We ran r2SCAN on Ti<sub>9</sub>MnGe<sub>7</sub> (P-31m, trigonal) (distant dopant pair) and found that its minimum distance between the two manganese atoms is 4.414 Å.

We ran r2SCAN on Mg<sub>4</sub>MnNi<sub>7</sub> (C222<sub>1</sub>, orthorhombic) (middle pair) and found that its minimum distance between the two manganese atoms is 4.173 Å.